Calculated properties

α-alumina, zinc interstitial, charge state +2 by PBEsol => distance from Zn to O (the 6 nearest O) 2.00 Å, stretching force constant between Zn and O (the 6 nearest O) 6.1 eV/Å², distance from Zn to Al (the 2 nearest Al) 2.27 Å, stretching force constant between Zn and Al (the 2 nearest Al) 10.1 eV/Å²
m-zirconia, zinc substitutional on zirconium, charge state -2 by r2SCAN => distance from Zn to O (the 7th nearest O) 2.54 Å, stretching force constant between Zn and O (the 7th nearest O) -1.2 eV/Å²